Compound & Symmetry & System & Theory & Remark & Substitutional energy [eV] \\
\hline
Pb6S5Te & P2/m, #10 & Bi(Te), substitution level 1/4 & r2SCAN & doubtful & 1.79 \\
wolframite-type NiMoO4 & P2/c & Re substituting for Ni, 1 in 4 & r2SCAN+rVV10 & not the ground state; doubtful: it includes the strain energy of another functional's geometry & 1.10 \\
rock-salt HfN & Fm-3m & Sb substituting for Hf, 1 in 27 & rev-vdW-DF2 & doubtful: it includes the strain energy of another functional's geometry & 7.35 \\
SnRh2Ti & I4/mmm, #139 & W(Ti), substitution level 1/8 & HSE06 & - & 3.17 \\
famatinite Cu3SbS4 & I-42m, #121 & Te(Sb), substitution level 1/4 & LDA & doubtful: it includes the strain energy of another functional's geometry & 1.09 \\
hexagonal GaTe & P63/mmc & Sn substituting for Te, 1 in 16 & rVV10 & - & 1.58 \\
wurtzite BP & P63mc, #186 & Cl(P), substitution level 1/36 & SevenNet-l3i5 (machine-learned potential) & - & 2.48 \\
Pt2TaSe6 & P-3m1, #164 & Nb(Ta), substitution level 1/4 & PET-OMat-S (machine-learned potential) & doubtful: it includes the strain energy of another functional's geometry & -0.14 \\
Zn8S3Se2Te3 & Pm & Sb substituting for Se (site 2 of 2), 1 in 4 & HSE06 & doubtful: it includes the strain energy of another functional's geometry & 2.39 \\
ordered Mg0.25Cd0.5Hg0.25Se & I-42m, #121 & Ag(Mg), substitution level 1/4 & PBEsol & - & 2.88 \\
Zr3Co2Ga4 & P-6 & Ir substituting for Co (next to 3 Ga and 6 Zr), 1 in 6 & r2SCAN+rVV10 & - & -1.11 \\
TiLa3Sb5 & P63/mcm, #193 & Ga(Sb) (8-fold site), substitution level 1/20 & HSE06 & - & 1.36 \\
CsCu3S2 & P-3m1 & Se substituting for S, 1 in 12 & AM05 & doubtful: it includes the strain energy of another functional's geometry & 0.26 \\
VTiS3 & P21/m, #11 & P(S) (4-fold site), substitution level 1/18 & r2SCAN & - & 1.41 \\
SnGe6Se3Te4 & Cm, #8 & Al(Sn), substitution level 1/4 & PBEsol & - & 0.25 \\
ordered Hf0.2Zr0.8Co & P4/mmm, #123 & Y(Zr) (site 1 of 2), substitution level 1/16 & r2SCAN & doubtful & 0.49 \\
ordered Hf0.75Zr0.25O2 & Pm, #6 & F(O) (site 2 of 8), substitution level 1/16 & SevenNet-0 (machine-learned potential) & - & 0.39 \\
Pt2Ta & I4/mmm, #139 & Co(Pt), substitution level 1/18 & PET-OMat-S (machine-learned potential) & - & 1.04 \\
Mo3NbS2Se6 & P-6m2, #187 & I(Se) (site 3 of 3), substitution level 1/18 & r2SCAN+D3(BJ) & - & 1.60 \\
Nb8Ti & I4/mmm, #139 & Ta(Nb) (next to 6 Nb and 2 Ti), substitution level 1/24 & r2SCAN+D3(BJ) & - & 0.01 \\
AuBa2 & I4/mmm, #139 & Sr(Ba), substitution level 1/18 & MACE-MPA-0 (machine-learned potential) & - & -0.02 \\
AgBS2 & R3c, #161 & Sb(S) (4-fold site), substitution level 1/12 & HSE06 & doubtful: it includes the strain energy of another functional's geometry & 2.68 \\
Pd4ScLa2Si3 & C222, #21 & As(Si) (5-fold site), substitution level 1/9 & r2SCAN & - & -0.46 \\
GaSiTe4 & I-4, #82 & Br(Te), substitution level 1/20 & SevenNet-l3i5 (machine-learned potential) & - & -0.87 \\
Rh3W & P63/mmc, #194 & As(Rh), substitution level 1/18 & PBEsol & - & 1.25 \\
Ga2BaSe4 & Cccm, #66 & I(Se) (site 1 of 2), substitution level 1/16 & MACE-MPA-0 (machine-learned potential) & - & 0.89 \\
2H-CuScO2 & - & Ir(Cu), substitution level 1/8 & MACE-MPA-0 (machine-learned potential) & - & 2.53 \\
ordered HfSSe0.25Te0.75 & P1, #1 & P(Te) (site 3 of 3), substitution level 1/6 & r2SCAN+D3(BJ) & - & 0.98 \\
Ga2ZnRuSc4 & R-3m, #166 & Ir(Ru), substitution level 1/4 & r2SCAN & - & -0.81 \\
ordered In0.875Al0.125P0.25Sb0.75 & Pm, #6 & Sn(P) (next to 4 In), substitution level 1/4 & r2SCAN & - & 0.80 \\
TlRbBr3 & R-3, #148 & Zn(Tl) (site 1 of 2), substitution level 1/6 & PBEsol & - & -0.12 \\
Sc4MgCaO8 & R3m, #160 & Ag(Ca), substitution level 1/4 & r2SCAN & - & 6.70 \\